First-principles data

Task: estimate the r²SCAN result for the H interstitial next to Sc incorporated on the Ga sublattice in wurtzite gallium(III) nitride (P63mc, hexagonal) (defect charge of +1).
Answer: N Bader charge (mean of 2 atoms, 3.4 Å from defect centre) -1.62 e and Ga Bader charge (mean of 3 atoms, 4.0 Å from defect centre) 1.61 e

Task: estimate the r2SCAN on r2SCAN+rVV10 geometries result for an N atom (in C11H24HfN3; bonded to H, 2 C and Hf) of reacted HfCp(NMe2)3 (turned into C11H24HfN3 (with H from the slab, on O)) on β-Si3N4(0001) with 6.0 OH and 6.0 NH per nm² (coverage 0.67 per nm²) (remark: the surface is metastable, as it has a lower form; other products may be lower).
Answer: initial-state Bader charge of N (no core hole) -1.21 e, atoms-in-molecules (AIM) charge on N with the core vacancy present and its charge counted -1.21 e and change in adsorbate Bader electron population from the ground state to the core-hole state (overestimates electron transfer) 0.08

Q: What does r²SCAN give for Ge incorporated on the Al sublattice next to B incorporated on the Al sublattice in wurtzite aluminum nitride (charge +1, atom: N with 1 B at 1.78 Å, 1 Ge at 1.91 Å and 2 Al at 1.96 Å, 1.8 Å from the defect)?
A: The ground-state partial charge on nitrogen from Bader analysis is -2.04 e and the Bader charge difference Δq of N (defective minus pristine crystal) is 0.37 e.